formula; symmetry; theory; result
CaAs2O6; Pnma; HSE06; theoretical direct gap Eg^dir 3.49 eV
BaSn5S6; P21; HSE06; theoretical direct gap Eg^dir 1.79 eV
bismuth indium oxide (BiInO3); R3c, No. 161; HSE06; "theoretical direct gap Eg^dir 4.54 eV; theoretical band gap with SOC 4.01 eV; volumetric mass density 8.42 g/cc; energy relative to competing phases 42 meV atom⁻¹"
alpha-BeSO4; -; r2SCAN+rVV10; theoretical direct gap Eg^dir 8.14 eV
potassium copper oxide (KCuO2); Pmmm, No. 47; HSE06; "theoretical direct gap Eg^dir 3.01 eV; volumetric mass density 3.90 g/cc; energy relative to competing phases 63 meV atom⁻¹"
MgCd2As2; I41/acd; HSE06; theoretical direct gap Eg^dir 0.76 eV
HfTeO4; Pca2_1, No. 29; r2SCAN+D4; theoretical direct gap Eg^dir 3.87 eV
LiLaInNbN4; I-4, No. 82; HSE06; "theoretical direct gap Eg^dir 3.56 eV; theoretical band gap with SOC 3.05 eV"